Calculated properties

## WMoGe2Si2 (Amm2, #38)
PET-OMat-S (machine-learned potential) results
bulk modulus B0: 181 GPa

## AgHg2GaTe4 (I-42m)
GGA-PBEsol results
bulk modulus B0: 45 GPa

## HgSbP (P3m1, #156)
GGA-PBEsol results
bulk modulus B0: 47 GPa

## CaScTeSe (R3m, #160)
GGA-PBEsol results
bulk modulus B0: 61 GPa